Calculated properties

* Pt2Si [I4/mmm], (213) facet, outer planes as cut: Si/Pt/Pt/Si at depths of 0.0/0.3/1.0/1.3 Å, axes: 4.0 × 4.0 × 6.0 Å: rev-vdW-DF2 (remark: not checked against measurements) surface energy (at mid-range chemical potentials) 1.76 J/m2, surface energy (Si-poor limit) 1.92 J/m2, surface energy (Si-rich limit) 1.59 J/m2
* gallium zinc oxide (amorphous, 1 Ga per 5 Zn), nearest metal to an H on metal at an O vacancy holding one H (charge +1): LAK on r2SCAN geometries (remark: such values missed their lab check; a learned potential made the glass; some sites include a lasting rearrangement of the glass) size of the quadrupole coupling C_Q of ⁶⁷Zn (mean over 4 sites where that is Zn) 15.0 MHz, size of the quadrupole coupling C_Q of ⁶⁷Zn (lowest of 4 sites where that is Zn) 11.2 MHz, size of the quadrupole coupling C_Q of ⁶⁷Zn (highest of 4 sites where that is Zn) 17.4 MHz, scatter (1σ) of the size of the quadrupole coupling C_Q of ⁶⁷Zn (over 4 sites where that is Zn) 2.7 MHz